Computed values

r2SCAN+rVV10 predicts that the (100) surface plane of CrUO5(SO4) [No. 2] has an IE (semilocal DFT) of 8.96 eV and a depth of the conduction band minimum below the vacuum level in semilocal DFT of 6.58 eV. r2SCAN+rVV10 gives LiBa2NpO6 [No. 225] a cell volume per atom of 14.4 A^3/atom.